First-principles data

[PBEsol] K2N3I [P4/mbm, #127]: bulk modulus B0 = 19 GPa
[PBEsol] V3Si5Ge [C2, #5]: bulk modulus B0 = 181 GPa
[PBEsol] Ca6SeSTe4 [C2/m, #12]: bulk modulus B0 = 45 GPa
[PBEsol] TaWMoAs3 [R3, #146]: bulk modulus B0 = 201 GPa